Computed values

We ran r2SCAN+SOC on C$_8$H$_{10}$ClN$_3$O$_2$ [No. 2] and found that its r2SCAN gap with the coupling is 3.01 eV. We ran r2SCAN+SOC on La$_2$GeBr$_2$ [No. 166] and found that its r2SCAN gap with the coupling is 0.58 eV. When NaLiZnH4 [Cmcm] is calculated with r2SCAN+SOC, the r2SCAN gap with the coupling is 4.08 eV. When ZnSc2F8 [C2/m] is calculated with r2SCAN+SOC, the r2SCAN gap with the coupling is 6.21 eV.